{"formula": "the gas-phase ion-pair formation e⁻ + SiI(OMe)3 → SiI(OMe)2⁻ + OCH3⁺ (rearranged) + e⁻", "xc": "PBE0-D3(BJ)//ωB97X-D3(BJ)", "remark": "not checked against measurements", "minimum energy thermochemically required for the reaction at 0 K [eV]": 9.93}
{"formula": "corundum (Al2O3)", "case": "Fe in an interstitial position (Fe_i), charge 0, spin 1, about S6 symmetry, nucleus: Al with 6 O at 1.87 to 2.05 Å and 1 Fe at 2.13 Å, 2.13 Å from the atom with the most spin, mean of 2 alike", "xc": "r²SCAN on HSE06 geometries", "remark": "the isotropic part lacks core polarization", "²⁷Al Fermi contact coupling A_iso [MHz]": -53.5, "²⁷Al dipolar hyperfine coupling b (A∥ = a_iso + 2b) [MHz]": 0.48}
{"formula": "interstitial N in a stack of monoclinic HfO2(010) between Pt(111) electrodes", "case": "1.2 Å from the electrode's outer plane at interface 1, 9.4×10¹³ per cm²", "xc": "DFT-r2SCAN", "remark": "one site in one model; not checked against measurements", "ΔEf at the gate-electrode Fermi level, N2 molecules as reference [eV]": 0.29}
{"formula": "reaction Si2H6* + Cl* → SiH3SiH2* + HCl* on Si-terminated ZrSi2(021) (axes c < a < b)", "xc": "r²SCAN+rVV10//rev-vdW-DF2", "remark": "the same calculation in rev-vdW-DF2 missed its lab check; a pose with a barely broken bond is lower", "transition-state energy relative to the separately adsorbed reactants [eV]": 1.61}